Calculated properties

LiCoSi2O6 (P1) by r2SCAN+U → enthalpy of formation -2.50 eV per atom
Pb2YbCl6 (C2/m) by r2SCAN → enthalpy of formation -1.78 eV per atom